- hydrogen transfer from adsorbed CHCHCH to the Si-terminated (10-11) surface of hexagonal MoSi2 to form adsorbed CHCCH: harmonic transition-state theory on optB88-vdW//rev-vdW-DF2 (remark: the same calculation in rev-vdW-DF2 missed its lab check on barriers) 200 °C forward rate constant, log10(k/s⁻¹) 0.1, 300 °C forward rate constant, log10(k/s⁻¹) 2.4, 400 °C forward rate constant, log10(k/s⁻¹) 4.0, log10 k_b (s⁻¹ per site, unit coverages) at 300 °C 3.9
- gas-phase dissociation InCl2(OSiMe3) → InCl(OSiMe3) + Cl: B2GP-PLYP-D3(BJ)//ωB97X-D3(BJ) (remark: not checked against measurements) bond strength (BDE, 0 K) 3.69 eV
- amorphous In-Ga-Zn oxide (In:Ga:Zn = 10:1:1), O atom (bonded to 2 In and 1 Ga; 3.51 Å from the defect) at an O vacancy (charge +2; the missing O was bonded to 4 In; nearest metals In at 2.1 Å, In at 2.3 Å, In at 2.7 Å, In at 2.9 Å and In at 3.2 Å): HSE06 on r2SCAN geometries (remark: such values missed their lab check; a learned potential made the glass) NQCC C_Q for ¹⁷O 3.30 MHz
- the reactant complex of the gas-phase ligand exchange MoO2Cl2 + AlH(CH3)2 → MoH(O)2Cl + Al(CH3)2Cl, singlet: r2SCAN-D4//ωB97X-D3(BJ) (remark: not checked against measurements) enthalpy at 298 K with respect to the infinitely separated reactants -86.0 kJ/mol
- SiO2/strained-Si0.75Ge0.25(110) (in-plane lattice constant of Si), O atom (bonded to 2 Si at 1.60 to 1.61 Å with an angle of 166°; 2.5 Å from the defect's centre; 0.4 Å into the amorphous SiO2 from the interface) at interstitial O (charge 0; 0.3 Å into the Si0.75Ge0.25 from the interface) in a stack: HSE06 ΔSCF (remark: atoms' shifts narrowly missed their lab check; one small model of the interface) oxygen 1s binding energy minus its average over the interior of the amorphous SiO2 lacking the defect -0.80 eV
- Cl on O's site in amorphous InGaZnO4 of low density (5.24 g/cm³), at an O site originally bonded to Ga at 1.82 Å, Ga at 1.89 Å, Zn at 2.03 Å, Fermi level at the conduction band minimum, against ½Cl2 and ½O2: r2SCAN meta-GGA (remark: a learned potential made the glass; not checked against measurements; one site in one model) defect formation energy, q = +1 0.95 eV, defect formation energy, q = -1 2.01 eV
- (01-12) surface of α-AlF3 at its hexacoordinate site, ligand transfer F* + Hhfac → hfac* + HF, which hands hfac to a top Al atom (originally bonded to 6 F), cell area 1.92 nm²: r2SCAN+rVV10 transition-state Bader charge of the reacting Al atom 2.67 e, transition-state Bader charge of the reacting F atom -0.79 e, transition-state Bader charge of the reacting H atom 0.74 e, transition-state Bader charge of the reacting O atom -1.27 e
- gas-phase ion-pair dissociation e⁻ + YOF → YO⁺ + F⁻ + e⁻: r2SCAN-D4//ωB97X-D3(BJ) (remark: not checked against measurements) minimum energy thermochemically required for the reaction at 0 K 8.74 eV
- aqueous cleavage of the Si-O bond of Si(CH3)3-OSi(OH)3 (a cluster model of a silylated oxide or low-k film) by NH2OH (by its O), 3 extra explicit H2O, [etchant] = 1 M, direct route, no adduct: ωB97M-V/SMD//B3LYP-D4 (remark: this method missed its lab check; a lower path may exist) gas-phase ΔE_el part of the activation Gibbs energy at 25 °C 213.0 kJ/mol, continuum solvation contribution to the Gibbs energy of activation at 25 °C -153.5 kJ/mol, contribution of the zero-point energy change to the free energy of activation at 25 °C 8.2 kJ/mol, thermal correction to ΔH‡ at 25 °C (ZPE not included) 2.1 kJ/mol, −TΔS‡ at 25 °C 47.6 kJ/mol
- gas-phase dissociation Ru(acac)(cod)⁻ → Ru(cod) + acac⁻, acac: acetylacetonato, cod: 1,5-cyclooctadiene: ωB97M-V//ωB97X-D3(BJ) (remark: not checked against measurements) energy of dissociation at 0 K 2.62 eV
- non-crystalline In-Ga oxide of metal composition In:Ga = 3:1, O atom (neighbours In at 2.08 Å (which has 5 O), In at 2.17 Å (5 O), In at 2.20 Å (6 O), In at 2.43 Å (6 O); 2.42 Å from the defect) at interstitial H (charge -1; as H on metal; nearest metals In at 1.8 Å, In at 1.9 Å, Ga at 2.8 Å, Ga at 3.0 Å and Ga at 3.7 Å): r2SCAN meta-GGA (remark: such values missed their lab check; a learned potential made the glass; usually not the lowest form at this charge) NQCC C_Q for ¹⁷O 2.98 MHz, asymmetry η_Q of the quadrupole coupling tensor 0.66
- thermal ALD of Ru on Ru(10-15) from Ru(acac)2(CO)2, then O2, then H2, doses: 10 Pa for 2 s then 100 Pa for 10 s then 100 Pa for 10 s, with 5 s purges, acac: acetylacetonate: a mean-field microkinetic model on r2SCAN+rVV10//rev-vdW-DF2 (worse than guessing on published processes) (remark: this model missed its lab check; every site acts as a step edge in the model; the precursor already loosens a ligand as it lands; the model has no sink for the precursor's carbon, so any that stays limits growth; self-limited growth; not yet steady) net per-cycle Ru growth at 100 °C 0.23 atoms/nm²
- gas-phase dissociation Fe(C4H6)(CO)⁻ → Fe(CO)⁻ + 1,3-C4H6, ligand: butadiene: ωB97M-V//ωB97X-D3(BJ) (remark: not checked against measurements; the double hybrid and the other functionals disagree; spin-contaminated) energy of dissociation at 0 K 2.13 eV
- ZnO (space group P63mc) doped with 1.2×10²¹ cm⁻³ Y (2.78% of the Zn sublattice), periodically doped with neutral impurities, r2SCAN cell parameters from before doping, excluding SOC: r2SCAN meta-GGA (remark: not checked against measurements) Fermi energy referenced to the CBM (RBA, dopant-free host, same electron density) 1.216 eV, Fermi-level density of states N(E_F) for the same number of electrons in rigid host bands 2e+21 per eV per cm³
- a-Al2O3 with an OH site density of 7.2 sites/nm², tris(dimethylamino)(methyl)silane adsorbed, 1.11 nm² supercell, gas pressure 10 Pa: transition-state theory on r2SCAN+rVV10 (remark: not checked against measurements; one patch of a glass that a learned potential made; the slab has a lower form) log10(equilibrium coverage) of the molecularly adsorbed species at 250 °C, as a fraction of sites and with reactions neglected -7.4
- bare (0001) face of cobalt, reaction Ru(EtCp)2 → C14H17Ru* + H* (by C-H scission; Ru(EtCp)2 = bis(ethylcyclopentadienyl)ruthenium) at a full inhibitor layer of ethanol (bound by EtOH → C2H5O* + ½ H2; 5.4 per nm²), less one molecule per cell,, 1.47 nm² supercell, gas pressure 10 Pa: transition-state theory on optB88-vdW//r2SCAN+rVV10 (remark: not checked against measurements; an unconfirmed saddle; the reference layer relaxed to a lower form; with estimated vibrations) Arrhenius activation energy of the reaction from the adsorbed state at 250 °C 1.33 eV, decadic logarithm of the rate coefficient in s⁻¹ for reaction out of the adsorbed state at 250 °C 0.3, log10 of the reverse rate constant in s⁻¹ at 250 °C 6.2, log10 of the reaction probability per impingement at T = 250 °C -11.6
- amorphous indium gallium zinc oxide with an atomic ratio of In:Ga:Zn = 1:3:2, O atom (bonded to 1 In, 2 Ga and 1 Zn; 3.02 Å from the defect) at an O vacancy (charge +2; the missing O was bonded to 1 In and 2 Ga; nearest metals Ga at 2.2 Å, In at 2.6 Å, Ga at 3.0 Å, Zn at 3.4 Å and In at 3.5 Å): LAK on r2SCAN geometries (remark: such values missed their lab check; a learned potential made the glass; includes a lasting rearrangement of the glass) NQCC C_Q for ¹⁷O -2.62 MHz
- gas-phase reaction SiI3OC(CH3)(CHC(CH3)(O)) → CH3CCC(CH3)O + SiI3OH: CCSD(T)//PBE0-D3(BJ) (remark: not checked against measurements) enthalpy change for the reaction at 298 K 135.3 kJ/mol
- OH on the Si-terminated (110) surface of Mo5Si3: rev-vdW-DF2 Bader net charge Q_ads -0.56 e, adsorbate-induced work function change, one adsorbate per 1.01 nm² -0.18 eV, maximum harmonic vibrational wavenumber of the adsorbate 3615 1/cm
- the reaction CH3N(CH3)CHCH(CH3)O* → CH3CHCHN(CH3)CH3* + O* on Ni/Si-terminated NiSi(111): harmonic transition-state theory on r2SCAN+rVV10//rev-vdW-DF2 (remark: the same calculation in rev-vdW-DF2 missed its lab check on barriers) 200 °C forward rate constant, log10(k/s⁻¹) 2.6, 300 °C forward rate constant, log10(k/s⁻¹) 4.5, 400 °C forward rate constant, log10(k/s⁻¹) 5.9, log10 k_b (s⁻¹ per site, unit coverages) at 300 °C -5.9
- cleavage of the Si–H bond in the Si(GeH3)2F–H cluster model of SiGe by HF2⁻ in aqueous solution, explicit solvation by 3 further H2O, 1 mol dm⁻³ etchant, by an associative mechanism: ωB97M-V/SMD//B3LYP-D4 (remark: this method missed its lab check) reactant complex (RC) electronic energy relative to infinitely separated reactants -40.2 kJ/mol, electronic energy of the first intermediate (adduct) relative to the separated reactants -48.0 kJ/mol, electronic energy of the second transition state relative to the separated reactants (Si-F forms and H transfer) -9.1 kJ/mol, relative electronic energy of the second intermediate (adduct, separated reactants set to zero) -24.8 kJ/mol, electronic energy of the third transition state relative to the separated reactants (Si-H breaks and H transfer) -0.3 kJ/mol, E_el(product complex) − E_el(separated reactants) -126.4 kJ/mol
- clean (101) surface of anatase TiO2 with 1.7 O nm⁻² exchanged for Cl at a ratio of 2 Cl per O, reaction O(surface) + 2 HCl(g) → 2 Cl(surface) + H2O(g), cell area 1.16 nm²: rev-vdW-DF2//r2SCAN+rVV10 (remark: not checked against measurements) mean reaction energy between zero coverage and this coverage -0.86 eV, avg. reaction energy, initial coverage 0.9 nm⁻², final coverage as stated -0.87 eV
- clean (001)-oriented C54 TiSi2 surface, C atom (bonded to 3 H and Si; one of 2 alike) of intact adsorbed SiMe2(NMe2)2, areal coverage of 0.64 per square nanometer: RPBE ΔSCF on r2SCAN+rVV10 geometries (remark: not checked against measurements; the thin slab distorts; the surface is metastable, as it has a lower form; the hole is probably overscreened in this small cell) binding-energy shift ΔE_B of the C 1s level from that of C bound to 3 H and Si in gaseous (CH3)2Si[N(CH3)2]2 after addition of the adsorbate-free surface's work function φ -0.77 eV
- Cl⁻ formation from gas-phase PbCl by electron attachment with loss of atomic Pb: r2SCAN-D4//ωB97X-D3(BJ) (remark: not checked against measurements; an atom's spin-orbit lowering may be too small) minimum energy thermochemically required for the reaction at 0 K -0.21 eV
- CH3C on the Si-terminated (110) surface of Mo3Si: RPBE//rev-vdW-DF2 (remark: the same calculation in rev-vdW-DF2 missed its lab check) ΔE_form (ref. CH4(g) and H2(g)) 2.43 eV
- CF4(ads) on W(110): optB88-vdW//rev-vdW-DF2 (remark: the same calculation in rev-vdW-DF2 missed its lab check on binding energies) harmonic-oscillator adsorption free energy at 10 Pa, 200 °C 0.84 eV, harmonic-oscillator adsorption free energy at 10 Pa, 300 °C 1.04 eV, harmonic-oscillator adsorption free energy at 10 Pa, 400 °C 1.24 eV
- PdBe12 (I4/mmm), r2SCAN structure: DFT (PBEsol) Fermi velocity averaged over the Fermi surface 6.30 ×10⁵ m/s
- dissociation of adsorbed Rh(CF3C(O)CC(CF3)O) into Rh* and CF3C(O)CC(CF3)O* on Rh(211): harmonic transition-state theory on optB88-vdW//rev-vdW-DF2 (remark: the same calculation in rev-vdW-DF2 missed its lab check on barriers; an earlier saddle may be higher) 200 °C forward rate constant, log10(k/s⁻¹) 6.8, 300 °C forward rate constant, log10(k/s⁻¹) 7.9, 400 °C forward rate constant, log10(k/s⁻¹) 8.6, log10 k_b (s⁻¹ per site, unit coverages) at 300 °C 11.9
- clean (100) surface of TiN, reaction RuO4 → RuO3* + O* at a full inhibitor layer of 1,3-dimethylimidazol-2-ylidene (bound by IMe → C5H7N2* + ½ H2; 3.4 per nm²), supercell area of 1.78 nm²: r2SCAN+rVV10 (remark: not checked against measurements; from a constrained structure, not a true saddle; its electronic state is in doubt; other bonds change too) ΔE‡ relative to the separated reactants -5.73 eV, ΔE‡ shift of the TS level by the inhibitor (inhibited − uninhibited, best site on each) 1.25 eV
- aqueous equilibrium [TiOCl2(OH)2(H2O)]²⁻ + Cl⁻ + H⁺ ⇌ [TiOCl3(OH)]²⁻ + 2 H2O: PBE0-D3(BJ)/SMD//B3LYP-D4 with 12 explicit outer waters (remark: not checked against measurements, and ωB97M-V/SMD's mean absolute error on binding constants is 1.8 log units; a species often fell apart among outer waters) base-10 logarithm of the equilibrium constant at 25 °C 0.6
- amorphous In-Ga-Zn oxide (In:Ga:Zn = 1:1:2), O atom (neighbours Zn at 1.96 Å (which has 4 O), In at 2.05 Å (4 O), In at 2.14 Å (5 O); 2.45 Å from the defect) at an O vacancy (charge +2; the missing O was bonded to 2 In and 1 Ga; nearest metals In at 2.2 Å, Ga at 2.5 Å, In at 2.5 Å, Zn at 3.4 Å and In at 3.9 Å): r2SCAN meta-GGA (remark: not checked against measurements; a learned potential made the glass; includes a lasting rearrangement of the glass; without the cell's charged background, about 0.2 eV higher per unit of positive charge; with the core hole its sign may differ) O 1s BE shift (initial state only) vs. mean O BE of the defect-free film -0.28 eV, initial-state O 1s core-level binding energy shift relative to the same atom in the defect-free structure 0.56 eV
- amorphous In-Ga-Zn oxide (In:Ga:Zn = 4:2:3), O atom (bonded to 2 In, 1 Ga and 1 Zn; 3.32 Å from the defect) at interstitial H (charge -1; as a hydroxyl; nearest metals In at 2.3 Å, Zn at 2.5 Å, In at 2.6 Å, Zn at 2.8 Å and In at 2.9 Å): LAK on r2SCAN geometries (remark: such values missed their lab check; a learned potential made the glass; metals trap two of the electrons, and in HSE06 such forms are almost never as stable as charge +1; includes a lasting rearrangement of the glass) NQCC C_Q for ¹⁷O -1.96 MHz